DFT results

formula; symmetry; functional; remark; energy of mixing from HfZr4Zn5 and HfTi4Zn5 in the P4/mmm structure [meV/atom]
Hf₂Zr₃Ti₅Zn₁₀; #107; HSE06; doubtful: it includes the strain energy of another functional's geometry; 10.58